Calculated properties

L11 PtCu, (011̄2) surface
functional: RPBE
energy of oxygen adsorption with the revised Perdew–Burke–Ernzerhof (RPBE) functional: 1.252 eV
OOH adsorption energy (RPBE): 3.88 eV
RPBE adsorption energy of O relative to that of OOH: -2.63 eV

Gd₂Ni₇ (R3̄m), (0001) surface
functional: RPBE
energy of oxygen adsorption with the revised Perdew–Burke–Ernzerhof (RPBE) functional: -1.04 eV

TiFePt₂ (I4/mmm), (112) surface
functional: RPBE
energy of oxygen adsorption with the revised Perdew–Burke–Ernzerhof (RPBE) functional: -0.786 eV

Nb3Mo (Pm-3n), (111) surface, slab: large
functional: RPBE
energy of oxygen adsorption with the revised Perdew–Burke–Ernzerhof (RPBE) functional: -2.49 eV

In₂BiTe (P3̄m1), (0001) surface
functional: RPBE
energy of oxygen adsorption with the revised Perdew–Burke–Ernzerhof (RPBE) functional: 1.89 eV
CO adsorption energy (RPBE): -0.01 eV
RPBE adsorption energy of O relative to that of CO: 1.90 eV

BaInBi (P3m1), (112̄0) surface
functional: RPBE
remark: relaxed again to a volume 9% larger than its try's
energy of oxygen adsorption with the revised Perdew–Burke–Ernzerhof (RPBE) functional: -0.08 eV
CO adsorption energy (RPBE): -0.25 eV
RPBE adsorption energy of O relative to that of CO: 0.17 eV

ThCr2Si2-type NdCo₂P₂, (103) surface
functional: RPBE
energy of oxygen adsorption with the revised Perdew–Burke–Ernzerhof (RPBE) functional: -0.84 eV
energy of nitrogen adsorption with the revised Perdew–Burke–Ernzerhof (RPBE) functional: -0.10 eV
RPBE adsorption energy of N relative to that of O: 0.734 eV

Nb₃Cu₂ (I4/mmm), (110) surface, slab: large
functional: RPBE
energy of oxygen adsorption with the revised Perdew–Burke–Ernzerhof (RPBE) functional: -2.248 eV

Zr3TaC2N2 (R-3m), (01-18) surface
functional: RPBE
energy of oxygen adsorption with the revised Perdew–Burke–Ernzerhof (RPBE) functional: -0.706 eV

Pd₃Te₂ (Cmcm), (130) surface, slab: large
functional: RPBE
energy of oxygen adsorption with the revised Perdew–Burke–Ernzerhof (RPBE) functional: 2.287 eV

Nd₃Cu₄Sn₄ (Immm), (011) surface
functional: RPBE
energy of oxygen adsorption with the revised Perdew–Burke–Ernzerhof (RPBE) functional: -0.593 eV
OOH adsorption energy (RPBE): 2.49 eV
RPBE adsorption energy of O relative to that of OOH: -3.08 eV

NbPSe (Immm), (011) surface
functional: RPBE
energy of oxygen adsorption with the revised Perdew–Burke–Ernzerhof (RPBE) functional: 0.55 eV

BiPtTe (P2₁3), (100) surface
functional: RPBE
energy of oxygen adsorption with the revised Perdew–Burke–Ernzerhof (RPBE) functional: 1.73 eV
CO adsorption energy (RPBE): -0.56 eV
RPBE adsorption energy of O relative to that of CO: 2.288 eV

ScZr5N4 (C2/m)
functional: RPBE
energy of oxygen adsorption with the revised Perdew–Burke–Ernzerhof (RPBE) functional: -3.11 eV

AlB2-type molybdenum diboride, (101̄1) surface
functional: RPBE
energy of oxygen adsorption with the revised Perdew–Burke–Ernzerhof (RPBE) functional: -0.37 eV
energy of carbon adsorption with the revised Perdew–Burke–Ernzerhof (RPBE) functional: 2.72 eV
RPBE adsorption energy of C relative to that of O: 3.09 eV

LaZn₂Al₂ (I4/mmm), (112) surface
functional: RPBE
energy of oxygen adsorption with the revised Perdew–Burke–Ernzerhof (RPBE) functional: -1.58 eV
CO adsorption energy (RPBE): -0.54 eV
RPBE adsorption energy of O relative to that of CO: -1.04 eV